Calculated properties

Formula	System	Theory	Remark	²⁷Al isotropic hyperfine coupling constant [MHz]	²⁷Al dipolar hyperfine coupling b (A_∥ = a_iso + 2b) [MHz]
AlN	Ca–Hf defect pair (CaAl–HfAl), charge -1, spin 1/2, about C1 symmetry, nucleus: Al with 4 N at 1.89 to 1.92 Å, 2.99 Å from the atom with the most spin	HSE06	the isotropic part lacks core polarization	14.0	7.16
alpha-Al2O3	Ga–vacancy defect pair (GaAl–VAl), charge -1, spin 1, about C1 symmetry, nucleus: Al with 6 O at 1.89 to 1.94 Å, part of the defect, 3.74 Å from the atom with the most spin	r²SCAN on HSE06 geometries	the isotropic part lacks core polarization	-0.56	0.26